{"compound": "B₂O₂S", "space_group": "R32, rhombohedral", "method": "r2SCAN+rVV10", "ρ_calc [g/cc]": 1.69, "formation energy with respect to competing phases [meV/atom]": 87, "atomisation energy per atom [eV per atom]": 6.07}
{"compound": "Sc₂SbS₇", "space_group": "C2, monoclinic", "method": "r2SCAN+rVV10", "ρ_calc [g/cc]": 3.11, "atomisation energy per atom [eV per atom]": 4.38}
{"compound": "Hf₄S₅", "space_group": "Cm, monoclinic", "method": "r2SCAN+rVV10", "ρ_calc [g/cc]": 8.72, "atomisation energy per atom [eV per atom]": 6.39}
{"compound": "Sc₃Ti₄N₈", "space_group": "I4/mmm, tetragonal", "method": "r²SCAN", "ρ_calc [g/cc]": 4.57, "formation energy with respect to competing phases [meV/atom]": 191, "atomisation energy per atom [eV per atom]": 6.35, "density of states at the Fermi energy [per eV per atom]": 0.12}
{"compound": "Ga3N2", "space_group": "P-3m1", "method": "r²SCAN", "ρ_calc [g/cc]": 6.04, "formation energy with respect to competing phases [meV/atom]": 186, "atomisation energy per atom [eV per atom]": 3.96, "density of states at the Fermi energy [per eV per atom]": 0.06}
{"compound": "Sr₃PtN₂S₂", "space_group": "P1, triclinic", "method": "r²SCAN", "ρ_calc [g/cc]": 4.66, "formation energy with respect to competing phases [meV/atom]": 73, "atomisation energy per atom [eV per atom]": 4.79, "density of states at the Fermi energy [per eV per atom]": 0.13}
{"compound": "YTaF₈", "space_group": "P2₁, monoclinic", "method": "r2SCAN+rVV10", "ρ_calc [g/cc]": 5.45, "formation energy with respect to competing phases [meV/atom]": -8, "atomisation energy per atom [eV per atom]": 5.90}
{"compound": "V₃W₅Cu₂", "space_group": "P3̄, trigonal", "method": "r²SCAN", "ρ_calc [g/cc]": 13.89, "formation energy with respect to competing phases [meV/atom]": 37, "atomisation energy per atom [eV per atom]": 6.20, "density of states at the Fermi energy [per eV per atom]": 0.50}
{"compound": "Nb₃Fe₂CoC", "space_group": "Fd3̄m, cubic", "method": "r²SCAN", "ρ_calc [g/cc]": 8.06, "formation energy with respect to competing phases [meV/atom]": 55, "atomisation energy per atom [eV per atom]": 6.12, "density of states at the Fermi energy [per eV per atom]": 0.63}
{"compound": "Rb₃AuO (rubidium auride oxide)", "space_group": "Pnma, orthorhombic", "method": "r²SCAN", "ρ_calc [g/cc]": 4.82, "formation energy with respect to competing phases [meV/atom]": -5, "atomisation energy per atom [eV per atom]": 2.47}
{"compound": "CuBe₄O₅", "space_group": "Imma, orthorhombic", "method": "HSE", "ρ_calc [g/cc]": 4.01, "formation energy with respect to competing phases [meV/atom]": 42}
{"compound": "In8Ti7W9N16", "space_group": "P4/nmm", "system": "no spin", "method": "r²SCAN", "ρ_calc [g/cc]": 9.35, "atomisation energy per atom [eV per atom]": 5.86, "density of states at the Fermi energy [per eV per atom]": 0.328}
{"compound": "Ba₄Sr₂Ir₃Ta₃O₁₈", "space_group": "P3̄m1, trigonal", "method": "r²SCAN", "ρ_calc [g/cc]": 8.98, "formation energy with respect to competing phases [meV/atom]": 24, "atomisation energy per atom [eV per atom]": 6.27}
{"compound": "Ti₅B₄S₃", "space_group": "P6̄m2, hexagonal", "method": "GGA-PBEsol", "ρ_calc [g/cc]": 4.69, "formation energy with respect to competing phases [meV/atom]": 18, "density of states at the Fermi energy [per eV per atom]": 0.20}
{"compound": "Ba₃CS", "space_group": "C2/m, monoclinic", "method": "r²SCAN", "ρ_calc [g/cc]": 3.73, "formation energy with respect to competing phases [meV/atom]": 18, "atomisation energy per atom [eV per atom]": 4.33, "density of states at the Fermi energy [per eV per atom]": 0.33}
{"compound": "Ni₂PdF₆", "space_group": "P4₂/mnm, tetragonal", "method": "r2SCAN+U", "ρ_calc [g/cc]": 5.16, "formation energy with respect to competing phases [meV/atom]": 16}